Calculated properties

Compound  Symmetry  Functional  Result
rhombohedral KPuI6 (potassium plutonium iodide)  R-3, No. 148  r²SCAN+rVV10  volume 44.7 Å³/atom
tetragonal Ba5Bi3F (barium bismuth fluoride)  I4/mcm, No. 140  r²SCAN+rVV10  distance to the next valence band 0.00 eV